{"compound": "amorphous InGaZnO4", "system": "O atom (bonded to 1 Ga and 2 Zn; 3.07 Å from the defect) at an O vacancy (charge 0; the missing O was bonded to 3 In and 1 Zn; nearest metals In at 1.7 Å, Zn at 1.7 Å, In at 2.3 Å, In at 2.6 Å and Ga at 3.6 Å)", "method": "r2SCAN", "remark": "such values missed their lab check; a learned potential made the glass", "¹⁷O quadrupole coupling constant (C_Q) [MHz]": 5.26, "asymmetry ηQ of the quadrupole coupling tensor": 0.39}